DFT results

DFT (PBEsol) run on body-centered cubic cobalt finished: net magnetization = 1.70 μB per atom [experiment: saturation moment per atom 1.41 μB (bcc)]
r2SCAN meta-GGA run on RuIr2NbO8 (Cmm2, no. 35) finished: net magnetization = 0.09 μB per atom
DFT (PBEsol) run on iron (I4/mmm, no. 139), +2.4% biaxial strain in the (001) plane finished: net magnetization = 0.00 μB per atom [experiment: Fe (bct, I4/mmm): saturation moment per atom 2.2 μB (40 K, 0.8 nm film on MgO(001), Au capped, polarised neutron reflection)]
DFT (PBE) run on molybdenum iron boride (P4/mbm, no. 127), -1% uniaxial strain along [100] finished: net magnetization = 0.36 μB per atom
WC run on D03 triiron silicide, at 10 GPa finished: net magnetization = 1.12 μB per atom [experiment: Fe3Si (DO3, Fm-3m) at ambient pressure: saturation moment per atom 1.2 μB (extrapolated to 0 K)]
DFT (PBE) run on CoAg2Cu (R3m, no. 160), -3% uniaxial strain along [0001], other dimensions held finished: net magnetization = 0.41 μB per atom
r2SCAN meta-GGA run on Ba2HfRuO6 (P4/mmm), +1.6% biaxial strain in the (001) plane (remark: not the ground state) finished: net magnetization = 0.22 μB per atom
DFT (PBE) run on Pt2Re2S7Se (P3m1) finished: net magnetization = 0.02 μB per atom
DFT (PBEsol) run on KNaVF6 (F-43m, no. 216), +1% biaxial strain in the (001) plane finished: net magnetization = 0.11 μB per atom
DFT-LDA run on FeZn13 (C2/m, no. 12), +1% biaxial strain in the (001) plane finished: net magnetization = 0.04 μB per atom
DFT-LDA run on BaGd (Pm-3m, no. 221), +2% biaxial strain in the (001) plane, other dimensions held finished: net magnetization = 3.73 μB per atom
DFT-LDA run on Mn2NiAu (P4/mmm) finished: net magnetization = 1.96 μB per atom
DFT (PBEsol) run on SRO (Imma, no. 74), +3% biaxial strain in the (001) plane, other dimensions held finished: net magnetization = 0.38 μB per atom [experiment: unstrained SrRuO3 (orthorhombic): saturation moment per atom 0.28 μB (low temperature)]
DFT (PBEsol) run on VNbO4 (Cmmm, no. 65), -4.5% uniaxial strain along [100], other dimensions held finished: net magnetization = 0.30 μB per atom
DFT (PBEsol) run on NbCo2 (Fd-3m, no. 227), on the lattice of NbRu2 finished: net magnetization = 0.86 μB per atom
DFT (PBE) run on Ni2MnIn (Pm-3m, no. 221) finished: net magnetization = 1.03 μB per atom [experiment: Ni2MnIn (Fm-3m): saturation moment per atom 1.1 μB]
r2SCAN meta-GGA run on Ba2OsGaO6 (Fm-3m, no. 225) (remark: not the ground state) finished: net magnetization = 0.30 μB per atom
PBEsol+U run on NaMnAsO4 (Pnma) (remark: not the ground state) finished: net magnetization = 0.71 μB per atom
DFT-LDA run on KCoO2 (Cmme, no. 67), +3% biaxial strain in the (001) plane, other dimensions held finished: net magnetization = 0.00 μB per atom
PBE+U run on CaNi2B2O7 (R-3c, no. 167) finished: net magnetization = 0.00 μB per atom
BLYP run on TiVO4 (Cmmm, no. 65), on the lattice of HfVO4 finished: net magnetization = 0.17 μB per atom
DFT (PBEsol) run on WNbCrN3 (Imm2, no. 44) finished: net magnetization = 0.46 μB per atom
DFT (PBE) run on BaFe2Al2 (C2/c, no. 15) finished: net magnetization = 0.00 μB per atom
r2SCAN meta-GGA run on SrAgNiF6 (P-31c, no. 163) finished: net magnetization = 0.33 μB per atom